Calculated properties

Task: estimate the HSE06 result for Nb_Hf in lithium metahafnate (Li2HfO3) (C2/m) (16.7% Nb substitution).
Answer: calculated largest eigenvalue gap in the neighborhood of the Fermi level 3.548 eV and calculated E_LUMO − E_HOMO 1.696 eV

Q: What does HSE06@PBE give for CdSnSi2O6 (C2/c)?
A: The calculated band-gap energy is 4.13 eV.

Q: What does r2SCAN give for Zr6CN5 (C2/m)?
A: The mean Zr–neighbor distance (6 nearest neighbors) is 2.305 Å.

Q: What does PBEsol give for the (001) surface of gold (Au) (t_film = 6.2 Å)?
A: The DOS near EF (about ±0.2 eV) is 0.348 states/eV per atom.

Task: estimate the r2SCAN result for the (11-20) surface of InGaBAs3 (P3m1) (7.9 Å film).
Answer: electron affinity 4.12 eV

Q: What does WC give for Al_P (q = 0) in ordered AlAs0.75P0.25 (P-43m) (64-atom supercell, referenced to the pure elements) (remark: doubtful: it includes the strain energy of another functional's geometry)?
A: The energy of formation is 4.22 eV.

Q: What does PBEsol give for CsRbPdBr6 (F-43m)?
A: The volume is 31.7 Å^3/atom.

Task: estimate the r2SCAN result for a neutral Zr vacancy in Zr3Si3N8 (R3) (28-atom cell, from the pure elements) (remark: doubtful: it includes the strain energy of another functional's geometry).
Answer: energy of formation 11.12 eV

Q: What does GLLB-SC give for cubic barium titanium oxide (Pm-3m)?
A: The calculated band-gap energy is 3.79 eV.
As measured, it has a band gap of 3.41 eV (thermal gap from high-temperature equilibrium conductivity (above 600 C), conductivity minimum vs PO2).

Task: estimate the PBEsol result for BaPbCaWO6 (I-4).
Answer: electron effective mass m* 0.79 m0

Task: estimate the HSE06@PBE result for a sheet of BiSbTe3 (R3m) (2 layers).
Answer: calculated band-gap energy 0.69 eV

Q: What does PBE give for Ge_Si in TaSiAs (P4/nmm) (on 1 of 8 sublattice sites) (remark: doubtful: it includes the strain energy of another functional's geometry)?
A: The substitution energy is 0.55 eV.

Q: What does LDA give for the (001) surface of HfCuGe (I4/mmm) (6.7 Å film)?
A: The DOS near EF (about ±0.2 eV) is 0.373 states/eV per atom.

Task: estimate the r2SCAN result for ordered Hf0.5Zr0.5O2 (P2_1/m).
Answer: calculated minimum direct band gap 4.885 eV

Q: What does PBE+D3(BJ) give for LiMg2Sn (Cm) (remark: doubtful: it includes the strain energy of another functional's geometry)?
A: The ΔHf is -0.17 eV atom⁻¹.

Q: What does PET-MAD-S 1.6 (machine-learned potential) give for PtAgIrAu3 (P4mm)?
A: The single-crystal elastic constant C44 is 25.32 GPa, the Γ-point frequency of the computational cell's topmost phonon branch is 178.9 cm-1 and the energy relative to the composition-weighted average of PtAg2Au3 and PtIr2Au3 in their P4mm forms is 76.01 meV/atom.

Q: What does PET-OMAD-S (machine-learned potential) give for a (11-20)-oriented GaSbP6 surface (R3m) (t_film = 10.9 Å)?
A: The surface energy σ is 0.41 J/m2.

Task: estimate the r²SCAN+rVV10 result for a two-dimensional structure of chromium(III) oxide chloride (CrOCl) (Pmmn) (2 monolayers).
Answer: electron affinity 4.95 eV

Task: estimate the r2SCAN result for Ta substituting for W (site 1 of 2) in Ti3W3Ir2 (Pmm2) (8.33% Ta).
Answer: DOS near EF (about ±0.4 eV) 0.660 states/eV per atom

Task: estimate the MACE-MPA-0 (machine-learned potential) result for a neutral As interstitial in Ga2PAs (P3m1) (36-atom cell, from the pure elements).
Answer: energy of formation 2.58 eV

Task: estimate the PBE+rVV10L result for a sheet of SrSbSe3 (R-3) (2 layers).
Answer: ionization potential 5.97 eV

Q: What does MACE-MPA-0+D3(BJ) (machine-learned potential) give for InGa2Al2Sb5 (R3m) (remark: without LO-TO splitting)?
A: The ω_max(Γ) is 300 cm-1.

Task: estimate the PBEsol result for a (110)-oriented zinc-blende tin monocarbide surface (H-passivated thin film, t = 5.4 Å).
Answer: electron affinity 2.36 eV

Q: What does LDA give for In2Ga2AlP5 (Cm)?
A: The calculated largest eigenvalue gap in the neighborhood of the Fermi level is 1.191 eV and the calculated E_LUMO − E_HOMO is 1.191 eV.